Simulation summary

crystal & space group & system & theory & remark & result \\
\hline
TaNiGa & F-43m & - & optB88-vdW & - & ΔH$_{f}$ -0.3 eV/atom \\
SrTiPt$_{2}$In & I-4m2 & in the SrTiPt$_{2}$Al lattice & vdW-DF3-opt1 & - & density of states N(E) averaged over approximately E$_{F}$ ± 0.2 eV 1.011 states/eV per atom \\
Zr$_{2}$Zn$_{3}$Ga & Pmm2 & - & HSE12s & - & density of states N(E) averaged over approximately E$_{F}$ ± 0.2 eV 0.370 states/eV per atom \\
Mg$_{2}$Sn$_{2}$GeO$_{8}$ & C2 & - & r2SCAN+D3(BJ)-ATM & - & theoretical E$_{gap}$ 3.3 eV \\
AuCd & R-3m & - & DFT (r2SCAN) & doubtful: two programs disagree under PBEsol & c 14.04 Å \\
LaInSi$_{2}$ & P-3m1 & - & hybrid DFT (HSE06) & - & density of states N(E) averaged over approximately E$_{F}$ ± 0.4 eV 0.248 states/eV per atom \\
lithium antimonide & Pm-3n & - & PBEsol on HSE06 bands+SOC & - & one-third of the trace of the electron mobility tensor at room temperature 227.9 cm²/(V s); hole mobility μ$_{h}$ at room temperature (averaged over directions) 227.2 cm²/(V s) \\
Ti$_{2}$TaAl$_{5}$ & Pmm2 & - & DFT (PBEsol) & without LO-TO splitting & highest Γ-point phonon frequency 359 cm⁻¹ \\
CdHgSeTe & Pm & +0.8% [001] uniaxial strain & DFT (PBEsol) & without LO-TO splitting & highest Γ-point phonon frequency 170 cm⁻¹ \\
yttrium pentaphosphide & P2$_{1}$/m & - & SG4 & - & cell volume per atom 19 Å³/atom \\
WPt4Pd & Pmmm & - & PBEsol+DMFT & - & theoretical E$_{gap}$ 0.0 eV \\
TiSiC$_{2}$ & R3m & - & DFT (r2SCAN) & - & static k value 18 \\